DFT results

Al8Pt3Pd (Pm-3m, #221); SevenNet-l3i5 (machine-learned potential); lowest optical-branch frequency at the BZ center (negative for an imaginary mode): 60.18 cm^-1